Calculated properties

HSE06+D3 gives carbonyl sulfide (R3m) (at p = 1 GPa) a calculated minimum direct energy gap of 6.201 eV.

mBJ predicts that Cd2Mg3S3Se2 (Imm2) (+0.8% biaxial strain in the (010) plane) has a calculated minimum direct energy gap of 3.140 eV.

WC predicts that SnScIO6 (P312) has a calculated minimum direct energy gap of 1.355 eV.

r2SCAN+D3(BJ) predicts that C4H20Cl6Ir2O6 (P-1) has a calculated minimum direct energy gap of 2.507 eV.

M06-HF gives CuAsN2 (I-42d) a calculated minimum direct energy gap of 9.499 eV.

hybrid DFT (HSE06) gives ordered K0.5Na0.5TlCl4 (I-4) a calculated minimum direct energy gap of 3.516 eV.

hybrid DFT (HSE06) gives LiRbGeF6 (P312) ((11-20) biaxial strain, ε = +1%) a calculated minimum direct energy gap of 8.655 eV, a median of the optical transition energies of 18.46 eV, a ΔE vs. the undeformed cell of -0.021 meV/atom and a mean in-plane stress σ_∥ (positive = tensile) of 0.501 GPa.

DFT (PBEsol) gives yttrium(III) selenide (P-3m1) a calculated minimum direct energy gap of 1.499 eV.

r2SCAN+D4 gives dimorphite (As4S3) (Pnma) a calculated minimum direct energy gap of 2.373 eV.

GW (G₀W₀@PBE) gives C14H10Br2 (P2_1/c) (at p = 1.5 GPa) a calculated minimum direct energy gap of 5.516 eV.

hybrid DFT (HSE06) gives CIn4Cl6O (R3m) a calculated minimum direct energy gap of 2.933 eV.

TASK predicts that ScSb3Se4TeS (Pm) (at p = 4.5 GPa) has a calculated minimum direct energy gap of 0.834 eV.